According to r2SCAN+rVV10, Li3InGa2O6 (C2/m) has a bulk modulus of 129 GPa.
At the r2SCAN meta-GGA level, B$_{6}$Hf$_{8}$In$_{2}$N$_{2}$PbTl (#156) shows a bulk modulus of 132 GPa.
According to r2SCAN+rVV10, AgCuO$_{4}$Sc$_{2}$ (#166) has a bulk modulus of 146 GPa.
At the r2SCAN meta-GGA level, Si$_{3}$Y$_{2}$ (#63) shows a bulk modulus of 94 GPa.
According to r2SCAN meta-GGA, GeRu$_{3}$ (#194) has a bulk modulus of 262 GPa.
At the r2SCAN meta-GGA level, D024 HfPd$_{3}$ shows a bulk modulus of 196 GPa.
According to r2SCAN meta-GGA, Si$_{37}$Tc$_{11}$W$_{9}$Zn$_{3}$ (#99) has a bulk modulus of 227 GPa.
At the r2SCAN meta-GGA level, Ni$_{6}$Pd$_{15}$Tc$_{23}$ (#6) shows a bulk modulus of 254 GPa.
At the r2SCAN meta-GGA level, BiCa$_{2}$Fe$_{2}$KLa$_{2}$O$_{12}$Ti (#2) shows a bulk modulus of 92 GPa.
At the r2SCAN meta-GGA level, ClCuRu$_{2}$S$_{2}$ (#139) shows a bulk modulus of 105 GPa.
According to r2SCAN+rVV10, Mg8MoSn7Sb15Te (P1) has a bulk modulus of 41 GPa.
According to r2SCAN meta-GGA, PdPt$_{4}$SbSi (#123) has a bulk modulus of 204 GPa.
At the r2SCAN meta-GGA level, N$_{24}$Y$_{5}$Zr$_{16}$ (#164) shows a bulk modulus of 168 GPa.
According to r2SCAN meta-GGA, CrN$_{2}$Ti (#166) has a bulk modulus of 280 GPa.
At the r2SCAN meta-GGA level, Co$_{3}$Cu (#166) shows a bulk modulus of 198 GPa.
At the r2SCAN meta-GGA level, C$_{27}$PmTa$_{26}$ (#164) shows a bulk modulus of 327 GPa.
According to r2SCAN+rVV10, C$_{2}$PaTh (#166) has a bulk modulus of 158 GPa.
At the r2SCAN meta-GGA level, LiCa3SbO6 (R-3c) shows a bulk modulus of 99 GPa.
At the r2SCAN+rVV10 level, Al$_{11}$InSb$_{12}$ (#31) shows a bulk modulus of 56 GPa.
According to r2SCAN meta-GGA, B2 RuTi has a bulk modulus of 231 GPa.
According to r2SCAN meta-GGA, corundum-type O$_{3}$V$_{2}$ (#167) has a bulk modulus of 199 GPa. In experiments on O3V2 (R-3c), the bulk modulus is 173.5 GPa.
According to r2SCAN meta-GGA, N$_{3}$TaTh (#63) has a bulk modulus of 242 GPa.
According to r2SCAN+rVV10, WMoSe2S2 (P-6m2) has a bulk modulus of 54 GPa.
According to r2SCAN meta-GGA, Ag$_{2}$HgPt$_{2}$ (#139) (NM calculation) has a bulk modulus of 151 GPa.
At the r2SCAN meta-GGA level, ClCrO$_{4}$Tm (#12) shows a bulk modulus of 88 GPa.
At the r2SCAN+D3 level, AsNbO$_{4}$ (#14) shows a bulk modulus of 69 GPa.
At the r2SCAN+rVV10 level, Se$_{14}$Ta$_{10}$Te$_{5}$ (#146) shows a bulk modulus of 53 GPa.
At the r2SCAN meta-GGA level, Ti4SiC3 (P63/mmc) shows a bulk modulus of 206 GPa.
According to r2SCAN meta-GGA, Cu$_{2}$S$_{3}$ (#156) has a bulk modulus of 88 GPa.
According to r2SCAN meta-GGA, O$_{7}$PdTa$_{2}$ (#15) has a bulk modulus of 154 GPa.
According to r2SCAN+U, MnO$_{16}$SnTi$_{6}$ (#35) has a bulk modulus of 229 GPa.
At the r2SCAN meta-GGA level, HgIn$_{2}$Li$_{2}$S$_{5}$ (#8) shows a bulk modulus of 43 GPa.